DFT results

| Compound | Symmetry | Method | Closest Nb–Rh contact distance [angstrom] | Closest Ta–Pt contact distance [angstrom] |
|---|---|---|---|---|
| NbPtRhTa | Pmmm, no. 47 | r²SCAN | 2.82 | 2.82 |